DFT results

## bare TiN(100), reaction AlH3(NMe3) → AlH3* + NMe3* (AlH3(NMe3) = trihydrido(trimethylamine)aluminium) at a full inhibitor layer of aniline (bound by aniline → C6H6N* + ½ H2; 4.5 per nm²), 1.78 nm² cell
rev-vdW-DF2//r2SCAN+rVV10 results
remark: not checked against measurements; other bonds change too; the inhibitors move aside, over an unknown barrier
reaction energy from the separated reactants to the adsorbed products: 0.77 eV

## bare W(110), reaction C6H6N* + H2 → aniline + H* at a full inhibitor layer of aniline (bound by aniline → C6H6N* + ½ H2; 2.7 per nm²), 1.48 nm² cell, gas at 10 Pa
transition-state theory on r2SCAN+rVV10 results
remark: this method missed its lab check on layers' densities and losses
Arrhenius activation energy of the reaction from the adsorbed state at 250 °C: 0.76 eV
log10 of the forward prefactor in s⁻¹ at 250 °C, with the adsorbed state as the initial state: 10.9
lg(k/s⁻¹) for the reaction starting from the adsorbed state, 250 °C: 3.5
log10 of the back-reaction rate constant in s⁻¹ at 250 °C: 3.8
−kB d ln k_des/d(1/T) of the gaseous product at 250 °C: 2.52 eV
log₁₀ of the Arrhenius prefactor for desorption of the gaseous reaction product, in s⁻¹, at 250 °C: 19.4

## amorphous HfO2 with 6.7 OH per nm², reaction [C6H6N]* + HfCl4 → Cl* + [C6H6N]HfCl3 at a full inhibitor layer of aniline (bound by aniline + OH* → C6H6N* + H2O; 4.2 per nm²), less one molecule per cell,, 1.19 nm² cell, gas at 10 Pa
transition-state theory on rev-vdW-DF2//r2SCAN+rVV10 results
remark: not checked against measurements; from a constrained structure, not a true saddle; one patch of a glass that a learned potential made; the products lie above the transition state; with estimated vibrations
log₁₀ of the net reaction rate per surface site (s⁻¹) at 150 °C, side reactions ignored: -1.7
log₁₀ of the net reaction rate per surface site (s⁻¹) at 250 °C, side reactions ignored: -1.6
log₁₀ of the net reaction rate per surface site (s⁻¹) at 350 °C, side reactions ignored: -1.5

## a-Si2N2O (NH2: 1.7 nm⁻², OH: 3.4 nm⁻², NH: 3.4 nm⁻²), reaction O-H* + Ru(EtCp)2 → O-Ru(EtCp)* + EtCpH (Ru(EtCp)2 = bis(ethylcyclopentadienyl)ruthenium) at a full inhibitor layer of (dimethylamino)trimethylsilane (bound by SiMe3(NMe2) + H* → SiC3H9* + C2H7N; 2.5 per nm²), less one molecule per cell,, lateral cell area 1.18 nm², under 10 Pa of gas
transition-state theory on HSE06-D3(BJ)//r2SCAN+rVV10 results
remark: not checked against measurements; its edge-sharing tetrahedra may be unusually reactive; one patch of a glass that a learned potential made; the slab has a lower form; with estimated vibrations
Arrhenius activation energy of the reaction from the adsorbed state at 250 °C: 2.89 eV
lg(k/s⁻¹) for the reaction starting from the adsorbed state, 250 °C: -15.0
log10 of the back-reaction rate constant in s⁻¹ at 250 °C: 8.5
decadic logarithm of the reaction probability per incident molecule at 250 °C: -26.6

## amorphous SiO2 with 4.1 OH per nm², reaction C8H11O2Si* + H2O → C8H12O3Si + H* at a full inhibitor layer of trimethoxy(phenyl)silane (bound by SiPh(OMe)3 + H* → SiC8H11O2* + CH4O; 2.1 per nm²), 1.45 nm² cell
ωB97M-V//r2SCAN+rVV10 results
remark: r2SCAN+rVV10 missed its lab check on layers' densities and losses; one patch of a glass that a learned potential made; the slab has a lower form
reaction energy from the separated reactants to the adsorbed products: -0.12 eV
E(separated products) − E(separated reactants): 0.99 eV
desorption energy of the gaseous by-product: 1.11 eV

## clean NiSi(010) (Pnma setting, b the shortest axis), MoCl5 adsorbed on a full inhibitor layer of butanethiol (bound by BuSH → C4H9S* + H*; 4.4 per nm²), 1.13 nm² supercell
r2SCAN+rVV10 results
remark: the adsorbed precursor is ionized, so this holds only at about one per cell; the slab has a lower form
shortest chlorine–hydrogen distance, from the molecule to an inhibitor: 2.65 Å
z(Mo, precursor) − z(top heavy atom, undisturbed layer): 0.5 Å
net Bader charge of the adsorbed molecule: -0.67 e

## clean (111) facet of Pt, reaction Hf(NMe2)4 → C8H23HfN4* + H* (by C-H scission; Hf(NMe2)4 = tetrakis(dimethylamido)hafnium) at a full inhibitor layer of butanal (bound by butanal → C4H7O* + ½ H2; 5.4 per nm²), less one molecule per cell,, 1.67 nm² supercell
rev-vdW-DF2//r2SCAN+rVV10 results
remark: not checked against measurements; a product has no bond to the surface, and might desorb; the reference layer relaxed to a lower form
reaction energy from the separated reactants to the adsorbed products: -0.05 eV

## uncovered cubic TaN(100) in a distorted form, reaction Hf(NEtMe)4 → C12H31HfN4* + H* (by C-H scission, with the H going to the surface's N; Hf(NEtMe)4 = tetrakis(ethylmethylamido)hafnium), 1.54 nm² supercell
r2SCAN+rVV10 results
remark: a structure isn't fully relaxed; the ideal slab's distortion is peculiar to this cell
Bader charge on the reacting Ta atom in the transition state: 1.75 e
Bader charge on the reacting N atom in the transition state: -1.61 e
Bader charge on the reacting C atom in the transition state: -0.38 e
Bader charge on the reacting H atom in the transition state: 0.34 e

## (110) face of silicon in which every outermost atom carries one hydrogen atom, reaction Si-H* + MoOCl4 → Si-MoOCl3* + HCl, 1.25 nm² supercell
HSE06-D3(BJ)//r2SCAN+rVV10 results
remark: r2SCAN+rVV10 missed its lab check on barriers; a lower path may exist; a spin crossing wasn't calculated; its electronic state is in doubt
saddle-point energy relative to the isolated reactants: 0.15 eV

## clean (100) facet of Cu, reaction Ru(EtCp)2 → C14H17Ru* + H* (by C-H scission; Ru(EtCp)2 = bis(ethylcyclopentadienyl)ruthenium) at a full inhibitor layer of aniline (bound by aniline → C6H6N* + ½ H2; 3.9 per nm²), less one molecule per cell,, lateral cell area 1.01 nm², under 10 Pa of gas
transition-state theory on r2SCAN+rVV10 results
remark: not checked against measurements; the inhibitors move aside, over an unknown barrier; with estimated vibrations
log10 of the back-reaction rate constant in s⁻¹ at 250 °C: 5.3
decadic logarithm of the reaction probability per incident molecule at 250 °C: -10.0

## amorphous Al2O3 bearing 7.2 fluorine atoms per square nanometer, reaction [C6H6N]H* + Ru(EtCp)2 → [C6H6N]Ru(EtCp)* + EtCpH (Ru(EtCp)2 = bis(ethylcyclopentadienyl)ruthenium) at a full inhibitor layer of aniline (bound by aniline → aniline*; 0.9 per nm²), 1.11 nm² supercell
optB88-vdW//r2SCAN+rVV10 results
remark: not checked against measurements; one patch of a glass that a learned potential made; the slab has a lower form
reaction energy from the separated reactants to the adsorbed products: 0.23 eV

## H/Si0.5Ge0.5(100)-(2×1) (two H per dimer, one on each atom), reaction Ge-H* + SiCl4 → Ge-Cl* + SiHCl3, 1.22 nm² supercell
r2SCAN+rVV10 results
remark: not checked against measurements; one random arrangement of the alloy
reaction energy from the separated reactants to the adsorbed products: -0.22 eV
E(separated products) − E(separated reactants): 0.09 eV
desorption energy of the gaseous by-product: 0.31 eV

## a-InGaZnO4 (6.9 OH/nm²), reaction O-H* + Hf(NEtMe)4 → O-Hf(NEtMe)3* + HNEtMe (Hf(NEtMe)4 = tetrakis(ethylmethylamido)hafnium), lateral cell area 2.33 nm², under 10 Pa of gas
transition-state theory on r2SCAN+rVV10 results
remark: not checked against measurements; one patch of a glass that a learned potential made; other bonds change too; the slab has a lower form
−kB d ln k_des/d(1/T) of the gaseous product at 250 °C: 0.94 eV
log₁₀ of the Arrhenius prefactor for desorption of the gaseous reaction product, in s⁻¹, at 250 °C: 18.2
log10(k_des/s⁻¹) of the gaseous product at 250 °C: 9.2

## pristine Ru(0001) against hydroxylated m-ZrO2(-111) carrying 4.5 μ-OH per nm², initial uptake of bis(acetylacetonato)dicarbonylruthenium with no inhibitor, p_precursor = 10 Pa
transition-state theory on rev-vdW-DF2//r2SCAN+rVV10 (no better than guessing on published processes) results
remark: this method missed its lab check on sticking probabilities; first steps on ideal surfaces, not a film's selectivity; this approach missed its lab check on selectivity; uptake on Ru(0001) may be too high; uptake on ZrO2 may be too high
log10 of the relative uptake rate on Ru(0001) versus ZrO2 at 250 °C: 6.2

## rutile SnO2(110) with 4.7 nm⁻² terminal OH and 4.7 nm⁻² bridging OH, reaction O-H* + Ru(EtCp)2 → O-Ru(EtCp)* + EtCpH (Ru(EtCp)2 = bis(ethylcyclopentadienyl)ruthenium) at a full inhibitor layer of (dimethylamino)trimethylsilane (bound by SiMe3(NMe2) + H* → SiC3H9* + C2H7N; 2.3 per nm²), lateral cell area 1.29 nm², under 10 Pa of gas
transition-state theory on rev-vdW-DF2//r2SCAN+rVV10 results
remark: not checked against measurements; from a constrained structure, not a true saddle; its electronic state is in doubt; sensitive to the slab's thickness; with estimated vibrations
Arrhenius activation energy of the reaction from the adsorbed state at 250 °C: 5.69 eV
lg(k/s⁻¹) for the reaction starting from the adsorbed state, 250 °C: -40.4
decadic logarithm of the reaction probability per incident molecule at 250 °C: -55.2

## clean (110) facet of Mo, reaction [C8H17O3P]H* + MoCl5 → [C8H17O3P]MoCl4* + HCl at a full inhibitor layer of octylphosphonic acid (bound by OctPO3H2 → PC8H18O3* + ½ H2; 5.9 per nm²), lateral cell area 1.54 nm², under 10 Pa of gas
transition-state theory on r2SCAN+rVV10 results
remark: not checked against measurements; from a constrained structure, not a true saddle; the adsorbed precursor is ionized, so this holds only at about one per cell; the final products' energy is unknown; with estimated vibrations
log₁₀ of the net reaction rate per surface site (s⁻¹) at 250 °C, side reactions ignored: -64.7
log₁₀ of the net reaction rate per surface site (s⁻¹) at 400 °C, side reactions ignored: -50.6
log₁₀ of the net reaction rate per surface site (s⁻¹) at 550 °C, side reactions ignored: -41.5